DFT results

We ran r2SCAN+rVV10 on one cobalt adatom on a 1×1 commensurate nickel overlayer two atomic layers thick on Cu(100) (remark: not checked against measurements; the added element's arrangement is assumed) and found that its Ed (hopping, easiest direction) is 0.773 eV and its exchange-mechanism migration barrier of the adatom at the surface is 0.963 eV.